Calculated properties

We ran harmonic transition-state theory on rev-vdW-DF2 on cyclo[C(CH<sub>2</sub>O)CHCHCHCH]* → cyclo[C(CHO)CHCHCHCH]* + H* on Ir(100) (remark: this method missed its lab check on barriers) and found that its log10 of the forward rate constant in s⁻¹ (200 °C) is 7.6, its log10 of the forward rate constant in s⁻¹ (300 °C) is 8.6, its log10 of the forward rate constant in s⁻¹ (400 °C) is 9.3 and its log10 of the backward rate constant in s⁻¹ (300 °C, per site at unit coverages) is 6.3.

When the reaction Rh(CH2CHCHCH2)(Cp)* → Rh(CH2CHCCH2)(Cp)* + H* on Rh(111) precovered with 1.9 (Cp) per nm² (slab area 1.57 × 10⁻¹⁴ cm² per cell) is calculated with harmonic transition-state theory on RPBE//rev-vdW-DF2 (remark: an adsorbate's ring lies on the surface, and has nearly left its metal; an adsorbed state may be short-lived; DFT didn't follow the whole path; may be too fast, as any rise to the separated fragments isn't counted; the reactant is unbound in this method, so this means little), the log10 of the forward rate constant in s⁻¹ (200 °C) is 0.8, the log10 of the forward rate constant in s⁻¹ (300 °C) is 2.8 and the log10 of the forward rate constant in s⁻¹ (400 °C) is 4.2.

When MoCl<sub>4</sub>* → MoCl<sub>3</sub>* + Cl* on Mo(321) already carrying 7.2 × 10¹⁴ CH<sub>3</sub>/cm² (slab area 1.11 × 10⁻¹⁴ cm² per cell) is calculated with harmonic transition-state theory on rev-vdW-DF2 (remark: this method missed its lab check on clean surfaces' barriers; the layer rearranges into a higher form than its reference, and a lower one may exist; an adsorbed state may be short-lived; the saddle has no imaginary mode on a rigid slab; the search may have missed a lower arrangement of the layer; may be too fast, as any rise to the separated fragments isn't counted), the log10 of the forward rate constant in s⁻¹ (200 °C) is 9.5, the log10 of the forward rate constant in s⁻¹ (300 °C) is 10.1 and the log10 of the forward rate constant in s⁻¹ (400 °C) is 10.6.

We ran harmonic transition-state theory on r²SCAN+rVV10//rev-vdW-DF2 on the reaction Ru(cymene)* + O* → Ru(cyclo[C(CH(CH2)(CH3))CHCHC(CH3)CHCH])* + OH* on Ru(10-15) (cymene: p-cymene) (remark: the same calculation in rev-vdW-DF2 missed its lab check on barriers; an adsorbate's ring lies on the surface, and has nearly left its metal) and found that its log10 of the forward rate constant in s⁻¹ (200 °C, per site at unit coverages) is -3.2, its log10 of the forward rate constant in s⁻¹ (300 °C, per site at unit coverages) is -0.4 and its log10 of the forward rate constant in s⁻¹ (400 °C, per site at unit coverages) is 1.5.

When the reaction Al(CH3)2Cl* → Al(CH3)Cl* + CH3* on Al-terminated RuAl(100) precovered with 11.2 CO per nm² (1.07 nm² cell) is calculated with harmonic transition-state theory on r²SCAN+rVV10//rev-vdW-DF2 (remark: the same calculation in rev-vdW-DF2 missed its lab check on clean surfaces' barriers; the layer rearranges into a higher form than its reference, and a lower one may exist; the barrier may be far too high, as the top wasn't joined to the reactant; no saddle, as the path falls straight to the products; may be too fast, as any rise to the separated fragments isn't counted), the log10 of the forward rate constant in s⁻¹ (200 °C) is -21.9, the log10 of the forward rate constant in s⁻¹ (300 °C) is -16.4, the log10 of the forward rate constant in s⁻¹ (400 °C) is -12.6 and the log10 of the reaction probability per collision from the gas (300 °C, if the layer doesn't block it) is -30.6.